First-principles data

Mo native oxide, modeled as a-MoO3 with 4.1 OH/nm², reaction O-H* + Ru(EtCp)2 → O-Ru(EtCp)* + EtCpH (Ru(EtCp)2 = bis(ethylcyclopentadienyl)ruthenium) at a full inhibitor layer of bis(dimethylamino)dimethylsilane (bound by SiMe2(NMe2)2 + H* → SiC4H12N* + C2H7N; 2.0 per nm²), less one molecule per cell,, 1.46 nm² cell / rev-vdW-DF2//r2SCAN+rVV10 (remark: not checked against measurements; from a constrained structure, not a true saddle; one patch of a glass that a learned potential made; the adsorbed precursor is ionized, so this holds only at about one per cell) / E_TS − E_IS, with the adsorbed state as initial state (IS): 1.80 eV
TiN(111) covered by a complete O layer continuing the N sublattice, with H on one third of the O atoms, reaction O-H* + Ru(C6H6)(chd) → O-Ru(C6H6)(chd·H)* (Ru(C6H6)(chd) = (benzene)(1,3-cyclohexadiene)ruthenium), 0.93 nm² cell / optB88-vdW//r2SCAN+rVV10 (remark: r2SCAN+rVV10 missed its lab check on barriers; a lower path may exist; the saddle may be that of another motion) / E_TS − E_IS, with the adsorbed state as initial state (IS): 1.43 eV / apparent activation energy relative to the separated reactants: 0.38 eV
clean W(110) surface, reaction WF6 → WF5* + F* at a full inhibitor layer of acetylacetone (enol) (bound by Hacac → C5H7O2* + ½ H2; 2.7 per nm²), 1.48 nm² cell / optB88-vdW//r2SCAN+rVV10 (remark: not checked against measurements; the adsorbed precursor is ionized, so this holds only at about one per cell; the inhibitors move aside, over an unknown barrier; the top may be a constrained point on the way into the layer) / E_TS − E_IS, with the adsorbed state as initial state (IS): 1.64 eV
amorphous HfO2 with 6.7 OH per nm², carrying the product of O-H* + MoO2Br2 → O-MoO2Br* + HBr, reaction MoO2Br* + H2 → MoHO2* + HBr, 1.19 nm² cell / rev-vdW-DF2//r2SCAN+rVV10 (remark: not checked against measurements; one patch of a glass that a learned potential made) / E_TS − E_IS, with the adsorbed state as initial state (IS): 1.12 eV / apparent activation energy relative to the separated reactants: 1.01 eV / reaction energy from the separated reactants to the adsorbed products: 0.96 eV / reaction energy between isolated reactants and isolated products: 1.36 eV / desorption energy of the gaseous by-product: 0.40 eV
uncovered cubic TaN(100) in a distorted form, reaction [C5H4N]* + HfCl4 → Cl* + [C5H4N]HfCl3* at a full inhibitor layer of pyridine (bound by pyridine → C5H4N* + ½ H2; 5.2 per nm²), 1.54 nm² cell / rev-vdW-DF2//r2SCAN+rVV10 (remark: not checked against measurements; from a constrained structure, not a true saddle; its electronic state is in doubt; the ideal slab's distortion is peculiar to this cell; the reference layer relaxed to a lower form) / E_TS − E_IS, with the adsorbed state as initial state (IS): 4.22 eV
clean Co(0001) surface, reaction Hf(NEtMe)4 → C12H31HfN4* + H* (by C-H scission; Hf(NEtMe)4 = tetrakis(ethylmethylamido)hafnium), 1.47 nm² cell / rev-vdW-DF2//r2SCAN+rVV10 (remark: r2SCAN+rVV10 missed its lab check on barriers) / E_TS − E_IS, with the adsorbed state as initial state (IS): 0.53 eV / apparent activation energy relative to the separated reactants: -1.55 eV
hydroxylated m-ZrO2(-111) surface (4.5 bridging OH/nm²), reaction C2H5O* + H2 → EtOH + H* at a full inhibitor layer of ethanol (bound by EtOH + OH* → C2H5O* + H2O; 4.5 per nm²), 1.33 nm² cell / optB88-vdW//r2SCAN+rVV10 (remark: r2SCAN+rVV10 missed its lab check on layers' densities and losses) / E_TS − E_IS, with the adsorbed state as initial state (IS): 1.43 eV / apparent activation energy relative to the separated reactants: 1.29 eV / reaction energy from the separated reactants to the adsorbed products: 0.94 eV / reaction energy between isolated reactants and isolated products: 2.10 eV / desorption energy of the gaseous by-product: 1.16 eV
clean Ru(0001) surface, reaction Co(CO)3(NO) → Co(CO)3* + NO*, 1.01 nm² cell / rev-vdW-DF2//r2SCAN+rVV10 (remark: r2SCAN+rVV10 missed its lab check on barriers; the saddle may be that of another motion) / E_TS − E_IS, with the adsorbed state as initial state (IS): 0.43 eV / apparent activation energy relative to the separated reactants: -3.11 eV
OH/H-terminated Si0.5Ge0.5(100) (Si-OH and Ge-H on every dimer, alternating from side to side along the row), reaction O-H* + Ru(EtCp)2 → O-Ru(EtCp)* + EtCpH (Ru(EtCp)2 = bis(ethylcyclopentadienyl)ruthenium), 1.22 nm² cell / optB88-vdW//r2SCAN+rVV10 (remark: r2SCAN+rVV10 missed its lab check on barriers; one random arrangement of the alloy) / E_TS − E_IS, with the adsorbed state as initial state (IS): 1.87 eV / apparent activation energy relative to the separated reactants: 0.73 eV
disordered RuO2 on Ru(0001) with an OH density of 3.8 nm⁻² (ruthenium native-oxide model), reaction [C4H9S]* + MoCl5 → Cl* + [C4H9S]MoCl4 at a full inhibitor layer of butanethiol (bound by BuSH + OH* → C4H9S* + H2O; 3.8 per nm²), 1.57 nm² cell / rev-vdW-DF2//r2SCAN+rVV10 (remark: not checked against measurements; an unconfirmed saddle; its electronic state is in doubt; one patch of a glass that a learned potential made; the adsorbed precursor is ionized, so this holds only at about one per cell) / E_TS − E_IS, with the adsorbed state as initial state (IS): 0.33 eV
amorphous TiO2 with 4.1 OH per nm² after RuCpEt(CO)2 chemisorption by O-H* + RuCpEt(CO)2 → O-Ru(C5H5)(CO)2* + C2H6, reaction Ru(C5H5)(CO)2* + H2 → RuH(C5H5)(CO)2* + H* (with that H on an atom that held the fragment), 1.46 nm² cell / optB88-vdW//r2SCAN+rVV10 (remark: not checked against measurements; one patch of a glass that a learned potential made) / E_TS − E_IS, with the adsorbed state as initial state (IS): 1.30 eV / apparent activation energy relative to the separated reactants: 1.18 eV
bare WC(0001), ending in W, reaction MoO2Cl2 → MoOCl* + O* + Cl* (in which further bonds part too), 0.88 nm² cell / rev-vdW-DF2//r2SCAN+rVV10 (remark: r2SCAN+rVV10 missed its lab check on barriers; a bond of the adsorbed molecule is much longer than in the gas; a lower path may exist; a lower, reacted state exists; a structure isn't fully relaxed; other bonds change too) / E_TS − E_IS, with the adsorbed state as initial state (IS): 0.98 eV